DFT results

At the DFT-r2SCAN level, MgAg14Ga intermetallic (space group Amm2) shows a ρλ figure of merit along the worst transport axis of 13.0 ×10⁻¹⁶ Ω m².
According to r2SCAN+U, Mn3Nb(PO4)6 (space group R3) has a ρλ figure of merit along the worst transport axis of 228 ×10⁻¹⁶ Ω m² and a transport spin polarisation of 99 %.